Calculated properties

Ru(C2H6NO)(H2O)4²⁺ (aq), octahedral, doublet, ligand bound by 1 alcohol O and 1 amine N; ligand, in any protonation state: ethanolamine / ωB97M-V/SMD//B3LYP-D4 with 12 explicit outer waters / total intrinsic atomic orbital charge on the outer waters: 0.58 e
gas-phase dissociation Rh(C4H6) → Rh + 1,3-C4H6, ligand: butadiene / PBE0-D3(BJ)//ωB97X-D3(BJ) (remark: not checked against measurements; a ground state's spin is unsure; an atom's spin-orbit lowering may be too small) / bond dissociation energy at 0 K: 2.04 eV
gas-phase dissociation GaMe2(OH2)⁻ (in loosely held pieces) → GaMe(OH2)⁻ (as loosely held pieces) + CH3 / ωB97M-V//ωB97X-D3(BJ) (remark: not checked against measurements) / dissociation energy at 0 K: 2.63 eV
bare Co(0001), reaction [C2H3O2]* + HfCl4 → Cl* + [C2H3O2]HfCl3* at a full inhibitor layer of acetic acid (bound by AcOH → C2H3O2* + ½ H2; 6.8 per nm²), less one molecule per cell,, 1.47 nm² cell, gas at 10 Pa / transition-state theory on optB88-vdW//r2SCAN+rVV10 (remark: not checked against measurements; from a constrained structure, not a true saddle; the product can fall back, so it assumes a further step that takes 1 s; with estimated vibrations) / log10 of the net rate per site in s⁻¹, ignoring competing reactions (150 °C): -1.8 / log10 of the net rate per site in s⁻¹, ignoring competing reactions (250 °C): -1.5 / log10 of the net rate per site in s⁻¹, ignoring competing reactions (350 °C): -1.2
H-covered 3C-SiC(001)-2×1, band of the Si-H stretch of SiH bonded to two C and Si (one mode per cell) at the reacting site after the step CH3(g) + H* → CH4(g) (at a surface Si atom), 1.5 nm² cell / rev-vdW-DF2 (remark: the product may have lower forms) / harmonic wavenumber: 2096 cm-1
CsCl-type AlPd / DFT (PBEsol) (remark: not checked against measurements) / product ρλ of resistivity and mean free path (constant mean free path): 8.02 ×10⁻¹⁶ Ω m²
non-crystalline InGaZnO4, O vacancy (charge +1; the missing O was bonded to 1 Ga and 3 Zn; nearest metals Ga at 1.6 Å, Zn at 2.0 Å, Zn at 2.7 Å, Zn at 2.8 Å and Ga at 3.6 Å) / r2SCAN meta-GGA (remark: not checked against measurements; a learned potential made the glass; this form is never the stable one in HSE06) / standard deviation of the whole ESR pattern from In, Ga and H hyperfine splittings: 77.7 mT / standard deviation of the whole ESR pattern from In, Ga and H hyperfine splittings (without the nucleus that adds most): 3.6 mT / participation ratio of the spin (as a share of a cell of about 170 atoms): 0.036
H-covered AlN(000-1) surface, reaction Ga(CH3)3(g) + H* → Ga(CH3)2* + CH4(g) (exchange with a surface group; the molecule's C atom bonds to the surface group's H atom, and the rest of the molecule stays on the surface) at a surface N atom, H on three top atoms in four, 1.00 nm² cell / r2SCAN+rVV10 / C-H distance at the transition state (a bond that the reaction forms): 1.30 Å / Ga-C distance at the transition state (a bond that the reaction breaks): 2.37 Å / N-H distance at the transition state (a bond that the reaction breaks): 1.49 Å / lower bound on the transition state's imaginary frequency: 1098 cm-1
gas-phase reaction e + SeCl2 → SeCl + Cl⁺ + 2e / B2GP-PLYP-D3(BJ)//ωB97X-D3(BJ) (remark: not checked against measurements) / thermochemical threshold energy at 0 K: 15.28 eV
HfO2 (Pca2₁) doped with Ce at 6.25% of the cation sublattice, clamped to the polar phase's (111) plane at -3% biaxial strain, in its own lowest orientation, one quasi-random Hf30Ce2O64 cell / r2SCAN+rVV10 (remark: not checked against measurements) / energy relative to the polar Pca21 film: -0.8 meV per formula unit
O segregated at the Σ5 (310)[001] symmetric tilt grain boundary in bcc Mo, most stable site, one solute atom per 0.78 nm² / r2SCAN meta-GGA / shortest O-Mo distance from the solute: 2.11 Å / Bader charge of the O solute: -1.26 e / Voronoi volume of the O solute: 11.0 Å³
amorphous mixed oxide of indium, gallium and zinc in the atomic proportions 3:1:1, O atom (bonded to 2 In, 1 Ga and 1 Zn; 2.77 Å from the defect) at interstitial H (charge -1; as a hydroxyl; nearest metals In at 2.7 Å, In at 2.8 Å, In at 2.9 Å, Ga at 2.9 Å and Zn at 3.1 Å) / HSE06 on r2SCAN geometries (remark: such values missed their lab check; a learned potential made the glass; it may ionize in a larger cell; metals trap two of the electrons, and in HSE06 such forms are almost never as stable as charge +1; includes a lasting rearrangement of the glass) / quadrupole coupling C_Q of ¹⁷O: -2.79 MHz
Au (space group Fm-3m), freestanding 3.1 nm thick membrane with (111) surface orientation, made, 13 atomic layers / PBEsol on rescaled r2SCAN geometries (remark: this method missed its lab check on elements' work functions) / work function: 5.32 eV
uncovered (111) face of CoSi2 with a terminal silicon–cobalt–silicon trilayer, C atom (bonded to 3 H and Si; one of 3 alike) of intact adsorbed SiMe3(OMe), coverage 0.91 per nm² / r2SCAN on r2SCAN+rVV10 geometries / Bader charge of C (ground state): -0.82 e / range of the initial-state C 1s shifts over the like atoms (highest less lowest): 0.29 eV
the reaction chain-C6* → CCCC* + C2* on Rh(211), chain-C6: a chain of bare carbon atoms / harmonic transition-state theory on rev-vdW-DF2 (remark: this method missed its lab check on barriers) / log10 of the forward rate constant in s⁻¹ (200 °C): 3.8 / log10 of the forward rate constant in s⁻¹ (300 °C): 5.5 / log10 of the forward rate constant in s⁻¹ (400 °C): 6.7 / log10 of the backward rate constant in s⁻¹ (300 °C, per site at unit coverages): -1.4
surface reaction RuF5* + AlH2* ⟶ RuF4* + AlH2F* on the Al-terminated RuAl(100) slab / r2SCAN+rVV10//rev-vdW-DF2 (remark: the same calculation in rev-vdW-DF2 missed its lab check) / activation barrier from the separately adsorbed reactants: 1.05 eV